Simulation summary

SnSiO4 (C2) by HSE06@PBE => theoretical electronic band gap 4.66 eV